First-principles data

compound; case; theory; remark; result
2H-molybdenum disulphide; Gd atom occupying a Mo lattice site (Gd_Mo); r2SCAN+rVV10; this charge state isn't settled; net atomic charge of Gd from Bader analysis, defect charge state -1 1.60 e
2H-tungsten disulphide; Gd atom occupying a W lattice site (Gd_W); r2SCAN+rVV10; this charge state isn't settled; "net atomic charge of Gd from Bader analysis, defect charge state 0 1.61 e; net atomic charge of Gd from Bader analysis, defect charge state -1 1.59 e"